{"formula": "[Ca(C₃H₃O₄)(H₂O)₆]⁺ + H₂O ⇌ [Ca(C₃H₂O₄)(H₂O)₇] + H⁺ (aq)", "case": "ligand, in any protonation state: malonate", "xc": "PBE0-D3(BJ)/SMD//B3LYP-D4 with 12 explicit outer waters", "remark": "the same calculation in ωB97M-V/SMD missed its lab check; the method's mean absolute error on like measurements is 2.2 log units", "pKa (25 °C)": 2.9}
{"formula": "solution-phase equilibrium [Mn(HSO₄)(H₂O)₅]⁺ ⇄ [Mn(SO₄)(H₂O)₅] + H⁺ (solvent: water)", "case": "ligand, in any protonation state: sulfate", "xc": "ωB97M-V/SMD//B3LYP-D4 with no outer waters and a literature proton hydration energy", "remark": "this method missed its lab check; the method's mean absolute error on like measurements is 4.1 log units", "pKa (25 °C)": -3.1, "ΔG°_rxn(25 °C) [kJ mol⁻¹]": -17.7}
{"formula": "the aqueous equilibrium [Mg(C2H5O7P2)(H2O)4]⁻ ⇌ [Mg(C2H4O7P2)(H2O)4]²⁻ + H⁺", "case": "ligand, in any protonation state: 1-hydroxyethane-1,1-diphosphonate", "xc": "ωB97M-V/C-PCM//B3LYP-D4 with no outer waters and a literature proton hydration energy", "remark": "the same calculation in ωB97M-V/SMD missed its lab check", "pKa (25 °C)": 14.1}
{"formula": "reaction [Co(C₂H₈N₂)(H₂O)₄]³⁺ ⇌ [Co(C₂H₈N₂)(OH)(H₂O)₃]²⁺ + H⁺ in aqueous solution", "case": "ligand, in any protonation state: ethylenediamine", "xc": "ωB97M-V/SMD//B3LYP-D4 with no outer waters and a literature proton hydration energy", "remark": "this method missed its lab check; the method's mean absolute error on like measurements is 4.1 log units", "pKa (25 °C)": -3.8, "ΔG°_rxn(25 °C) [kJ mol⁻¹]": -22.0}
{"formula": "the aqueous equilibrium [Co(C4H4O6)(H2O)4]⁺ ⇌ [Co(C4H3O6)(H2O)3] + H2O + H⁺", "case": "ligand, in any protonation state: L-tartrate", "xc": "ωB97M-V/C-PCM//B3LYP-D4 with no outer waters and a literature proton hydration energy", "remark": "the same calculation in ωB97M-V/SMD missed its lab check", "pKa (25 °C)": -5.2}
{"formula": "aqueous deprotonation with ligand loss [CeF₃(H₂O)₅]⁺ → [CeF₃(OH)(H₂O)₃] + H₂O + H⁺", "xc": "ωB97M-V/SMD//B3LYP-D4 with 12 explicit outer waters", "remark": "this method missed its lab check; the method's mean absolute error on like measurements is 1.6 log units", "pKa (25 °C)": 4.3, "ΔG°_rxn(25 °C) [kJ mol⁻¹]": 24.7}
{"formula": "the aqueous equilibrium [Cd(CH2N5)(H2O)5]⁺ ⇌ [Cd(CH2N5)(OH)(H2O)4] + H⁺", "case": "ligand, in any protonation state: 5-aminotetrazolate", "xc": "PBE0-D3(BJ)/SMD//B3LYP-D4 with 12 explicit outer waters", "remark": "the same calculation in ωB97M-V/SMD missed its lab check; the method's mean absolute error on like measurements is 2.2 log units", "pKa (25 °C)": 7.7}
{"formula": "the aqueous equilibrium [Bi(NO3)(H2O)7]²⁺ ⇌ [Bi(NO3)(OH)(H2O)5]⁺ + H2O + H⁺", "case": "ligand, in any protonation state: nitrate", "xc": "r2SCAN-D4/SMD//B3LYP-D4 with no outer waters and a literature proton hydration energy", "remark": "the same calculation in ωB97M-V/SMD missed its lab check; the method's mean absolute error on like measurements is 4.0 log units", "pKa (25 °C)": 0.4}
{"formula": "aqueous deprotonation with ligand loss [Ce(H₃SiO₄)₂(H₂O)₆]⁺ → [Ce(H₃SiO₄)₂(OH)(H₂O)₄] + H₂O + H⁺", "case": "ligand, in any protonation state: silicate", "xc": "LC-ωPBE-D3(BJ)/SMD//B3LYP-D4 with no outer waters and a literature proton hydration energy", "remark": "the same calculation in ωB97M-V/SMD missed its lab check; the method's mean absolute error on like measurements is 4.1 log units", "pKa (25 °C)": 11.7}
{"formula": "the aqueous equilibrium [Cd(C2H3O2)(H2O)6]⁺ ⇌ [Cd(C2H3O2)(OH)(H2O)3] + 2 H2O + H⁺", "case": "ligand, in any protonation state: acetate", "xc": "ωB97M-V/SMD//B3LYP-D4 with no outer waters and a literature proton hydration energy", "remark": "this method missed its lab check; the method's mean absolute error on like measurements is 4.1 log units", "pKa (25 °C)": 6.9, "ΔG°_rxn(25 °C) [kJ mol⁻¹]": 39.4}
{"formula": "the aqueous equilibrium [Hf(HPO4)(H2O)6]²⁺ ⇌ [Hf(HPO4)(OH)(H2O)4]⁺ + H2O + H⁺", "case": "ligand, in any protonation state: phosphate", "xc": "LC-ωPBE-D3(BJ)/SMD//B3LYP-D4 with no outer waters and a literature proton hydration energy", "remark": "the same calculation in ωB97M-V/SMD missed its lab check; the method's mean absolute error on like measurements is 4.1 log units", "pKa (25 °C)": -3.4}
{"formula": "the aqueous equilibrium [La(SO4)(H2O)8]⁺ ⇌ [La(SO4)(OH)(H2O)6] + H2O + H⁺", "case": "ligand, in any protonation state: sulfate", "xc": "ωB97M-V/SMD//B3LYP-D4 with 12 explicit outer waters", "remark": "this method missed its lab check; the method's mean absolute error on like measurements is 1.6 log units", "pKa (25 °C)": 8.8, "ΔG°_rxn(25 °C) [kJ mol⁻¹]": 50.3}
{"formula": "the aqueous equilibrium [GeF(H2O)2]⁺ ⇌ [GeF(OH)(H2O)] + H⁺", "xc": "r2SCAN-D4/SMD//B3LYP-D4 with 12 explicit outer waters", "remark": "the same calculation in ωB97M-V/SMD missed its lab check; the method's mean absolute error on like measurements is 2.6 log units", "pKa (25 °C)": -1.1}